Calculated properties

crystal  symmetry  case  method  remark  work function Φ (of the face with Si) [eV]
Ge (germanium)  Fd-3m  (100) cleavage through a layer of substitutional Si on Ge sites, 1.55 Si atoms/nm² (1 per 4 primitive surface cells), charge-neutral supercell, cleaved between atomic layers 1.42 Å apart, Si on the relaxed cleavage surface  r2SCAN  the clean faces are a reconstruction, which may need heat to form  4.8